First-principles data

Q: What does DFT (r2SCAN) give for the (001) surface of K2Zn5As4 (Cmcm)?
A: The E_surf is 0.49 J/m^2.

Q: What does DFT (r2SCAN) give for the (011) surface of Bi2ZrO5 (Pnma)?
A: The E_surf is 0.50 J/m^2.

Q: What does DFT (r2SCAN) give for the (012) surface of Ca8Ta11SbO38 (P2) (remark: perhaps lowered by a distortion)?
A: The E_surf is 1.11 J/m^2.

Task: estimate the DFT (r2SCAN) result for the (31-2) surface of Bi11AsF36 (C2) (remark: perhaps lowered by a distortion).
Answer: E_surf 0.39 J/m^2

Task: estimate the DFT (r2SCAN) result for the (013) surface of Cs2AgTaSe4 (Fddd).
Answer: E_surf 0.17 J/m^2

Task: estimate the r2SCAN+rVV10 result for the (110) surface of PbBi3S6 (Cmc21) (remark: perhaps lowered by a distortion).
Answer: E_surf 0.32 J/m^2

Task: estimate the r2SCAN+rVV10 result for the (20-1) surface of Ag3Sn4Se8 (C2/m).
Answer: E_surf 0.45 J/m^2

Q: What does DFT (r2SCAN) give for the (100) surface of defect chalcopyrite CdAl2Te4?
A: The E_surf is 0.42 J/m^2.

Task: estimate the DFT (r2SCAN) result for the (31-1) surface of PdZr15O32 (P1).
Answer: E_surf 1.22 J/m^2

Q: What does r2SCAN+rVV10 give for the (110) surface of RaAu2Bi4 (P42/mnm)?
A: The E_surf is 0.49 J/m^2.

Q: What does DFT (r2SCAN) give for the (103) surface of Ti2NiAl3 (P4/mmm) (no spin)?
A: The E_surf is 1.89 J/m^2.

Q: What does DFT (r2SCAN) give for the (10-10) surface of Re2B3 (P63/mmc)?
A: The E_surf is 3.37 J/m^2.

Task: estimate the DFT (r2SCAN) result for the (111) surface of Hf5ZrN3 (C2/m).
Answer: E_surf 2.43 J/m^2

Q: What does DFT (r2SCAN) give for the (101) surface of RuSi4P4 (P1) (remark: may be polar)?
A: The E_surf is 1.49 J/m^2.

Q: What does DFT (r2SCAN) give for the (110) surface of TiW3 (Immm)?
A: The E_surf is 3.42 J/m^2.

Q: What does DFT (r2SCAN) give for the (100) surface of CuCdVO4 (Cmcm)?
A: The E_surf is 0.65 J/m^2.

Task: estimate the DFT (r2SCAN) result for the (332) surface of Zr4PdGa (I422).
Answer: E_surf 1.75 J/m^2

Q: What does r2SCAN+rVV10 give for the (103) surface of SrNi2As2 (I4/mmm) (no spin)?
A: The E_surf is 0.80 J/m^2.

Q: What does DFT (r2SCAN) give for the (211) surface of CaMgAl (Imma)?
A: The E_surf is 0.84 J/m^2.

Task: estimate the r2SCAN+rVV10 result for the (001) surface of Hf4SiC2 (Cmcm).
Answer: E_surf 2.50 J/m^2

Q: What does DFT (r2SCAN) give for the (010) surface of AgHf7O16 (P1) (remark: may be polar)?
A: The E_surf is 1.14 J/m^2.

Task: estimate the r2SCAN+rVV10 result for the (110) surface of thallium magnesium chloride (Pnma).
Answer: E_surf 0.45 J/m^2

Task: estimate the DFT (r2SCAN) result for the (221) surface of Ca2BiO2(AsO4) (Cmc21).
Answer: E_surf 0.77 J/m^2

Q: What does r2SCAN+rVV10 give for the (100) surface of PdSiS3 (C2/m)?
A: The E_surf is 0.16 J/m^2.